First-principles data

crystal; space group; system; theory; remark; result; measured
PtLiAgSb; F-43m, no. 216; -; HSE; -; lowest optical phonon at the zone centre (negative if imaginary) 99.06 cm⁻¹; -
Ta2Ti3C2N3; P-6m2, no. 187; -; r²SCAN; -; magnetic moment 0.25 μB per atom; -
KCu4S3; P4/mmm, no. 123; -; GGA-PBEsol; -; "density of states within about 0.2 eV of the Fermi level 0.463 states/eV per atom; shear modulus (Hill average) 21.49 GPa; Young's modulus (Hill average) 56.91 GPa; elastic constant C11 98.92 GPa; elastic constant C12 25.14 GPa; elastic constant C13 42.50 GPa"; -
In4HfO8; C2/m, no. 12; -; HSE; doubtful; hole mass (harmonic mean over directions) 1.063 m_e; -
V5Fe; Cmmm, no. 65; -; LDA; -; density of states within about 0.2 eV of the Fermi level 1.003 states/eV per atom; -
AlBP2; P-4m2, no. 115; -; TPSSh; -; volume 15.9 Å³ per atom; -
Mo2Al; I4/mcm, no. 140; -; GGA-PBEsol; -; calculated band gap 0.00 eV; -
FrLi3S2; P-3m1, no. 164; -; GGA-PBEsol; -; formation energy -0.98 eV per atom; -
beryllium oxide; P4_2/mnm, no. 136; (110) in-plane biaxial strain of +2%; GW (G0W0 from r²SCAN); -; calculated band gap 9.95 eV; unstrained BeO (P63mc): band gap 10.59 eV (ground-state structure, not zinc-blende)
Ti2GaN; P63/mmc; -; PET-OMAD-S (machine-learned potential); -; volume 12.6 Å³ per atom; -
Hf2TiFe6Sn3; Immm, no. 71; -; HSE; -; energy of mixing from TiFe2Sn and HfFe2Sn in the Fm-3m structure 8.844 meV/atom; -
Sn3STe3Se2; P1, no. 1; -; LDA; doubtful: it includes the strain energy of another functional's geometry; formation energy -0.18 eV per atom; -